Computed values

| compound | system | functional | remark | ε(+5/+4) − E_VBM, a-In2O3 [eV] |
|---|---|---|---|---|
| O-vacancy defect with NH added, near the a-HfO2/a-In2O3 heterointerface | 0.0 angstroms inside the HfO2 (amorphous) from interface 1 | HISS | one site in one model; a metastable level in HSE06; the glass itself may hold the carrier; the passivant doesn't stay bonded at the defect; the defect moves or rebonds away from this site; a nearby site is lower; a lower state of another sort isn't counted; includes a wider rearrangement of the stack; its depth differs with its charge; the same calculation in HSE06 missed its lab check | 2.90 |